RaI2Br2 (P1) | DFT (r2SCAN) (remark: doubtful) | orientationally averaged effective hole mass (harmonic average) 2.540 mₑ
Si3GeC4 (Amm2) | DFT (r2SCAN) | orientationally averaged effective hole mass (harmonic average) 0.779 mₑ | shear modulus (VRH average) 152.4 GPa | E_VRH 365.7 GPa | mixing energy relative to SiC and GeC in the P42/mnm structure 10.94 meV per atom | ν (Hill average) 0.200 | theoretical Vickers hardness (Hv, empirical model) 23.01 GPa
MgBi2Te4 (R-3m) | DFT (LDA) | orientationally averaged effective hole mass (harmonic average) 0.367 mₑ
PoHgSe2 (C2/m) | DFT (LDA) (remark: doubtful: the gap is so narrow that the bands may be inverted) | orientationally averaged effective hole mass (harmonic average) 0.460 mₑ
MgCd2Zn2S5 (Imm2) | DFT (r2SCAN) | orientationally averaged effective hole mass (harmonic average) 0.543 mₑ
trilithium niobate (Li3NbO4) (Pmn2_1) | DFT (r2SCAN) (remark: doubtful) | orientationally averaged effective hole mass (harmonic average) 3.385 mₑ
CdSnWO6 (P4_2nm) | DFT (r2SCAN) | orientationally averaged effective hole mass (harmonic average) 2.045 mₑ
SnSi3O8 (P-4m2) | DFT (PBEsol) (remark: doubtful) | orientationally averaged effective hole mass (harmonic average) 2.323 mₑ
Cs2Cu2SSe (Amm2) | DFT (r2SCAN) (remark: doubtful) | orientationally averaged effective hole mass (harmonic average) 0.595 mₑ
LaYGa2O6 (R32) | DFT (r2SCAN) | orientationally averaged effective hole mass (harmonic average) 1.656 mₑ
NiC4N2H8O4 (C2/m), freestanding sheet, number of layers: 1 | optPBE-vdW (remark: doubtful) | orientationally averaged effective hole mass (harmonic average) 1.172 mₑ
Mg3SnSe4 (I-42m) | r²SCAN+D3(BJ) | orientationally averaged effective hole mass (harmonic average) 0.736 mₑ
Ba2CaAl2P4 (C2/m) | DFT (PBEsol) (remark: doubtful: the gap is so narrow that the bands may be inverted) | orientationally averaged effective hole mass (harmonic average) 0.695 mₑ
TiRhAs (F-43m) | DFT (LDA) | orientationally averaged effective hole mass (harmonic average) 0.583 mₑ
Ac2GeI2 (C2/m) | TASK (remark: doubtful) | orientationally averaged effective hole mass (harmonic average) 0.823 mₑ
CoFCl (P21/m), sheet, 2 layers | rVV10 (remark: doubtful) | orientationally averaged effective hole mass (harmonic average) 5.764 mₑ
Cs2PdSe2 (Pbam) | DFT (PBEsol) | orientationally averaged effective hole mass (harmonic average) 0.888 mₑ | shear modulus (VRH average) 11.53 GPa | E_VRH 30.44 GPa | maximum phonon frequency at Γ (simulation cell) 231.9 cm^-1 | ν (Hill average) 0.320 | polycrystalline longitudinal elastic wave velocity vl 2.784 km s⁻¹
K2AuAgO4 (Amm2) | HSEsol (remark: doubtful) | orientationally averaged effective hole mass (harmonic average) 2.327 mₑ
TiSnPtSe6 (P312) | DFT (r2SCAN) | orientationally averaged effective hole mass (harmonic average) 0.594 mₑ
LiScI4 (C2/m), sheet, 2 layers | MS2 (remark: doubtful) | orientationally averaged effective hole mass (harmonic average) 0.711 mₑ
aluminium thiophosphate (AlPS4) (C2/m), freestanding sheet, number of layers: 1 | HLE16 | orientationally averaged effective hole mass (harmonic average) 1.548 mₑ
Cs2NbSeCl5 (I4mm) | DFT (LDA) | orientationally averaged effective hole mass (harmonic average) 1.779 mₑ
MoSSe (R3m) | r²SCAN+D3(BJ) | orientationally averaged effective hole mass (harmonic average) 0.868 mₑ
TlInF3 (C2/m) | DFT (r2SCAN) | orientationally averaged effective hole mass (harmonic average) 1.744 mₑ
tungsten(IV) telluride (WTe2) (P-6m2) | DFT (r2SCAN) (remark: doubtful) | orientationally averaged effective hole mass (harmonic average) 0.588 mₑ
Na2InGaSe4 (I-4) | DFT (PBEsol) | orientationally averaged effective hole mass (harmonic average) 0.468 mₑ | shear modulus (VRH average) 7.78 GPa | E_VRH 21.24 GPa | elastic tensor component C11 54.97 GPa | elastic tensor component C12 24.49 GPa
Cs2ZnSi (Cmcm) | r²SCAN+SOC | orientationally averaged effective hole mass (harmonic average) 0.627 mₑ
Cd3Zn3S4Se2 (C2) | DFT (PBEsol) | orientationally averaged effective hole mass (harmonic average) 0.271 mₑ | shear modulus (VRH average) 23.03 GPa | E_VRH 61.81 GPa | ν (Hill average) 0.342 | polycrystalline longitudinal elastic wave velocity vl 4.395 km s⁻¹
Zr2S3Se (C2/m) | r²SCAN+D3(BJ) | orientationally averaged effective hole mass (harmonic average) 0.360 mₑ
GaAl4AsSb4 (Imm2) | DFT (r2SCAN) | orientationally averaged effective hole mass (harmonic average) 0.187 mₑ
Hf2S3Se (Pm), freestanding sheet, 2-layer-thick film | MGGAC | orientationally averaged effective hole mass (harmonic average) 0.276 mₑ
MgSbSe2Br (C2/m) | DFT (PBEsol) (remark: doubtful) | orientationally averaged effective hole mass (harmonic average) 1.202 mₑ